First-principles data

formula; symmetry; system; method; result
CsCNS; Pnma; -1% biaxial strain in the (001) plane; r2SCAN; conduction-band effective mass 0.90 mₑ
Ga₂NSb; R3m, no. 160; -; PBE+SOC; "mean density of states in a window of roughly ±0.2 eV centred on E_F 0.313 states/eV per atom; mean Fermi speed 5.039 10⁵ m/s"
TiTa; P-3m1, no. 164; -; PBEsol; "mean density of states in a window of roughly ±0.2 eV centred on E_F 1.411 states/eV per atom; mean Fermi speed 3.023 10⁵ m/s"
zinc blende Si₀.₅Ge₀.₅; -; -; Tersoff (force field); energy relative to the ordered I212121 structure 2.222 meV/atom